## monoclinic ZrO2 (P21/c), As on Zr's site, in its lowest form at each charge
DD-r2SCAN results
remark: not checked against measurements
lowest diagonal component of the elastic dipole tensor in its principal axes, for charge state -1 and a Fermi level at the valence band edge (positive if it swells the crystal): 3.6 eV
elastic dipole tensor, middle principal component, q = -1, EF at VBM, positive if the defect expands the lattice: 7.4 eV
maximum principal elastic dipole, charge -1, EF − E_VBM = 0 (positive for expansion): 12.3 eV

## a 6-atom Al cluster on bare GaAs(110), unreacted with the surface
HSE06+D3(BJ)//r2SCAN+rVV10 results
remark: the same calculation in r2SCAN+rVV10 missed its lab check; the flat form isn't level
energy of the heaped or upright form less the flat-lying form: 0.57 eV

## atomic H adsorbed on Ru(0001) precovered with 5.9 O per nm², 1.02 nm² cell
rev-vdW-DF2 results
adsorbate net charge from Bader charge analysis: -0.20 e
ΔΦ (after minus before adsorption): -0.02 eV
ω_max of the adsorbate (harmonic): 1220 cm-1

## Si-doped wurtzite Al₀.₇₅Sc₀.₂₅N with Si on 6.25% of cation sites and charge-compensating vacancies on 2.08% of cation sites, (0001) film, εxx = εyy = +2%, single SQS cell (Al₃₂Sc₁₂Si₃N₄₈), single ferroelectric domain
r²SCAN results
remark: the same calculation in r2SCAN+rVV10 missed its lab check
piezoelectric charge constant d33,f of a clamped film, perpendicular to the film plane: 13.80 pm/V

## the reaction AlH2(CH2CHCH2)* → AlH(CH2CHCH2)* + H* on Al/Ir-terminated IrAl(110)
r2SCAN+rVV10//rev-vdW-DF2 results
remark: the same calculation in rev-vdW-DF2 missed its lab check; a bond is so stretched that an adsorbate may be little more than its pieces
transition-state energy relative to the adsorbed reactant: 0.14 eV

## rutile TiO2 with 1 La for Ti and 1 Ta for Ti in 8 formula units, lowest arrangement found, stress-free, space group P1
HSE06 on r2SCAN+rVV10 geometries results
remark: not checked against measurements; the rutile cell is partly reconstructed
calculated band gap Eg: 4.1 eV

## elementary step CH₃C(C)N* + * → CH₃CC* + N* on Co(0001)
r2SCAN+rVV10//rev-vdW-DF2 results
remark: not checked against measurements
energy change of the surface reaction, each species adsorbed on its own: -0.07 eV

## S on the Sc site at the Σ11 (113)[1-10] symmetric tilt grain boundary in L1_2 Al₃Sc, area per solute atom of 1.11 nm²
PBEsol results
remark: not checked against measurements; the solute relaxes over 1 Å off that site
segregation energy at the most stable site, relative to a substitutional site in bulk Al₃Sc (negative = favorable segregation): -1.41 eV

## amorphous phase of InGaZnO₄ (3 K/ps quench), O atom (neighbours Zn at 1.98 Å (which has 4 O), In at 2.03 Å (4 O), In at 2.13 Å (6 O); 2.42 Å from the defect) at an O vacancy (charge +2; the missing O was bonded to 1 In, 1 Ga and 2 Zn; nearest metals Zn at 2.1 Å, Zn at 2.3 Å, In at 2.5 Å, Zn at 3.0 Å and Ga at 3.1 Å), 1 eV smearing, energy calibration from the experimental ZnO peak position
r2SCAN with half a core hole results
remark: such values missed their lab check; a learned potential made the glass; includes a lasting rearrangement of the glass
oxygen K-edge photoabsorption onset (defined by σ reaching 0.25 Mb): 531.03 eV
normalized first moment of the O K-edge XAS spectrum over 528–548 eV: 538.10 eV
O K-edge XAS peak position (1st of 2 peaks): 534.0 eV
energy of the 2nd of 2 maxima in the oxygen K-edge X-ray absorption spectrum: 539.9 eV

## silicon carbide (F-43m), N substituting for C at the Si core of the Lomer edge dislocation, Burgers vector 1/2⟨110⟩, line along ⟨110⟩, glide plane (001), core structure: 5/7 ring, one defect per 12.3 Å of line
HSE06 on r2SCAN geometries results
remark: the same calculation in r2SCAN missed its lab check in Si; the crystal between the cell's cores is strongly sheared
segregation energy to the dislocation for charge state +1, sign chosen so that positive means attraction: 0.62 eV

## double-layer WSSe with AbA BcB stacking order and Se-terminated outer surfaces (planes Se, W, S, S, W, Se), site letters run upward through the stack, cations lowercase and anions uppercase
rev-vdW-DF2 with spin-orbit coupling results
remark: not checked against measurements
valence-band maximum (VBM) at Γ vs. vacuum above the slab: -4.764 eV
layer 1 contribution to the VBM (layers counted from the bottom): 47 %
layer 2 contribution to the VBM (layers counted from the bottom): 53 %
CBM at 0.55 of Γ→K vs. vacuum (top surface): -3.802 eV
CBM weight on layer 1 from the bottom: 65 %
CBM weight on layer 2 from the bottom: 35 %

## borosilicate glass with four B to 15 Si
r2SCAN on r2SCAN+rVV10 cells results
remark: the glass is a bond-switching model
static dielectric constant: 3.62
electronic dielectric constant: 2.11

## hydroxylated monoclinic HfO₂ (-111) facet with 2.3 terminal OH and 2.3 μ-OH groups per nm², B atom (in B2H6; bonded to 3 H, and to O of the surface) of reacted B2H6 (rearranged), areal coverage of 0.76 per square nanometer
HSE06 ΔSCF on r2SCAN+rVV10 geometries results
remark: not checked against measurements; other products may be lower
B 1s XPS chemical shift referenced to the B atom bonded to B and 4 H in the free B₂H₆ molecule: -1.13 eV

## fluorinated beta-Ga₂O₃(010), 11.6 F/nm², ligand transfer F* + AlCl(CH3)2 → Cl* + AlF(CH3)2, which hands Cl to a top Ga atom (originally bonded to 3 F and 2 O; already with 1 Cl in place of as many F), periodic surface cell, 1.37 nm² in area
r2SCAN+rVV10 results
remark: other bonds change too; the ligand ends on another atom; the surface is metastable, as it has a lower form
change in zero-point energy from the separated reactants to the separated products: 0.00 eV

## non-crystalline SiBCN with 8 atom % H (represented by Si₂₈B₂₄N₅₄C₈H₁₀), reaction Si-N + H2O → Si-OH + H-N of one molecule with one Si-N bond, single representative site, Si-N length 1.71 Å, attacked Si coordination 3 N + 1 C, leaving N coordination 1 H + 2 Si, angles at N of 114 and 128 deg to the bond
r2SCAN+rVV10 results
remark: barely checked against measurements; the glass is a bond-switching model; this glass's gap and easiest reactions may be those of defects; probably about 0.2 eV too low, to judge by coupled cluster on molecules; the attacked bond doesn't fully break
transition-state energy relative to the gas-phase molecule and pristine glass: 1.51 eV
activation barrier ΔE‡ referenced to the molecule's most stable precursor state at the bond: 2.20 eV

## isolated neutral N–Kr atom pair, lowest-lying state found, central collision (b = 0), energy in the centre-of-mass frame
scalar-relativistic Hartree-Fock results
remark: not checked against measurements
distance of closest approach at 1 eV: 2.364 Å
distance of closest approach at 3 eV: 1.991 Å
distance of closest approach at 10 eV: 1.397 Å
distance of closest approach at 30 eV: 1.103 Å
distance of closest approach at 100 eV: 0.849 Å
distance of closest approach at 300 eV: 0.618 Å

## gaseous F2, name: fluorine
r2SCAN-D4//ωB97X-D3(BJ) results
ionization energy (adiabatic): 15.32 eV

## a-InGaZnO (In:Ga:Zn = 3:2:1), O atom (bonded to 1 In, 1 Ga and 1 Zn; 3.29 Å from the defect) at interstitial H (charge +1; as a hydroxyl; nearest metals Ga at 2.4 Å, Zn at 2.5 Å, Ga at 3.1 Å, In at 3.2 Å and Zn at 3.7 Å)
LAK on r2SCAN geometries results
remark: such values missed their lab check; a learned potential made the glass
¹⁷O quadrupolar coupling constant C_Q: 4.75 MHz

## [Zr(O₂)₂(H₂O)₄](aq), distorted dodecahedral, singlet, ligand bound by 4 O; ligand, in any protonation state: peroxide
ωB97M-V/SMD//B3LYP-D4 with no outer waters results
q_IAO(Zr): 1.63 e
mean IAO partial charge per coordinated O₂: -1.16 e
mean IAO charge of the aqua ligands: 0.17 e
max q_IAO(H): 0.438 e

## monoclinic (P21/c) ZrO2 with Ce on 12.5% of the cation sites, with the dopants filling adjacent cation planes in turn, normal to the polar phase's c axis, stress-free, Zr28Ce4O64 cell
HSE06 results
remark: not checked against measurements
smallest pseudocubic lattice constant: 5.202 Å
intermediate-length cell edge in the pseudocubic setting: 5.229 Å
longest pseudocubic lattice parameter: 5.381 Å

## sinoite (disilicon dinitride oxide), N_O, charge +1, spin 1, about Cs symmetry, nucleus: N with 3 Si at 1.70 to 1.74 Å, 2.71 Å from the atom with the most spin, mean of 2 alike
DD-PBE0 on HSE06 geometries results
remark: HSE06, which gave the structure, may spread the hole too far
isotropic ¹⁴N hfcc: 3.48 MHz
dipolar hyperfine coupling T of ¹⁴N (A∥ = A_iso + 2T): 1.99 MHz
e²Qq/h (¹⁴N): -1.89 MHz
local spin population from Voronoi analysis: 0.068 electrons

## OH/H-terminated Si₀.₅Ge₀.₅(100) (OH on Si and H on Ge in each dimer, alternating sides of the row), etch step (*Ge)(*GeH)(*Si)Si(OH) + HF(g) + H2O(g) → (*Ge)(*GeH)SiF(OH) + *SiH + H2O(g) (HF breaking the Si-Si back bond, with H2O as the proton's relay), reactant geometry at Si: r(Si–O) = 1.66, r(Si–Si) = 2.36, r(Si–Ge) = 2.40 and 2.47 Å, scissile bond 2.36 Å, A_cell = 1.22 nm²
transition-state theory on r2SCAN+rVV10 results
remark: this method missed its lab check on barriers; one random arrangement of the alloy; other bonds change too
base-10 logarithm of the first-order rate constant in s⁻¹ for reaction of the adsorbed reactant at 25 °C: -11.6
base-10 logarithm of the first-order rate constant in s⁻¹ for reaction of the adsorbed reactant at 250 °C: -1.5
base-10 logarithm of the first-order rate constant in s⁻¹ for reaction of the adsorbed reactant at 600 °C: 4.0

## hydrogenated amorphous silicon carbonitride (SiCN:H) with 21% H (modelled as Si46N32C26H28), reaction Si-N + H2O → Si-OH + H-N of one molecule with one Si-N bond, mean over 3 typical bonds
rev-vdW-DF2 on r2SCAN+rVV10 geometries results
remark: barely checked against measurements; the glass is a bond-switching model; this glass's gap and easiest reactions may be those of defects; probably about 0.2 eV too low, to judge by coupled cluster on molecules; many such bonds gave no path; at some sites the attacked bond doesn't fully break; at some sites a higher saddle may lie on the way
transition-state energy relative to the gas-phase molecule and pristine glass: 1.61 eV

## Pt2Ga (Pmma), r2SCAN structure, axes b < c < a
PBEsol results
Fermi velocity averaged over the Fermi surface: 3.80 ×10⁵ m/s

## one Zn atom filling a single Al vacancy 4.1 Å beneath the Al/Co-terminated (110) facet of CoAl
r2SCAN+rVV10 on rescaled rev-vdW-DF2 geometries results
remark: the same calculation in rev-vdW-DF2 missed its lab check on pure metals; the slab may have a lower magnetic state
substitution energy of Zn for Al relative to bulk Zn and bulk Al: 1.28 eV

## a-HfO₂ on a-InGaZnO₄, Zn atom (bonded to 5 O at 1.96 to 2.27 Å; 2.7 Å from the defect's centre; 0.3 Å into the amorphous InGaZnO4 from the interface) at an O vacancy with added H (charge +3; 0.2 Å into the amorphous InGaZnO4 from the interface) in a stack
HSE06 results
remark: one small model of the interface; includes a wider rearrangement of the stack; atoms move off their sites; the passivant doesn't stay bonded at the defect
q_IAO(Zn) in the ground state: 1.53 e

## gas-phase dissociation InMe2(SiCl3) → InMe2 + SiCl3
B2GP-PLYP-D3(BJ)//ωB97X-D3(BJ) results
remark: not checked against measurements
bond dissociation energy at 0 K: 2.84 eV

## dried amorphous SiO2, with strained, exposed Si and 1.4 free OH per nm², C atom (in C4H12NSi; bonded to 3 H and C; one of 2 alike) of reacted SiH2(NEt2)2 (split into C4H12NSi (on O) and C4H10N (on Si)), coverage 0.69 per nm²
PBEsol ΔSCF on r2SCAN+rVV10 geometries results
remark: not checked against measurements; one small patch, and a learned potential made the glass; the surface is metastable, as it has a lower form; other products may be lower
core-level C 1s binding-energy shift (relative to C bonded to 3 H and C in gaseous SiH2(NEt2)2): 0.22 eV

## isolated neutral P–Te atom pair, lowest state found, referenced to the free atoms
scalar-relativistic PBE0 results
remark: not checked against measurements
E_int at R = 1.2 Å: 61.34 eV
E_int at R = 1.3 Å: 40.93 eV
E_int at R = 1.4 Å: 26.37 eV
E_int at R = 1.5 Å: 16.06 eV
E_int at R = 1.6 Å: 8.908 eV
E_int at R = 1.8 Å: 0.886 eV

## hydrogen interstitial near the interface between monoclinic HfO₂(001) and amorphous SiO₂, inside the monoclinic HfO₂ layer, 4.7 Å away from interface 1, 1-fold coordinated by O at charge +1 and 3-fold by Hf at charge -1
HSE06 results
remark: one site in one model
net magnetic moment (spin only) in charge state -1: 0.00 μ_B
minimum bond length at the H atom (H–Hf bond), charge state -1: 2.001 Å
IAO charge of the H atom, charge state -1: -0.24 e

## C2H6 adsorbed on bare rutile TiO2(110), coverage 0.87 per nm², intact
HSE06-D3//r2SCAN+rVV10 results
remark: depends on the slab's thickness
energy of adsorption, negative when adsorption is favorable: -0.49 eV

## bare wurtzite ZnO(10-10), reaction Zn* + GeCl4(g) → [1 Ge in Zn's place, with 2 Cl adsorbed]* + ZnCl2(g) at a top Zn atom (originally bonded to 3 O), 1.34 nm² cell
ωB97M-V//r2SCAN+rVV10 results
remark: not checked against measurements
calculated reaction energy of the conversion reaction: -1.96 eV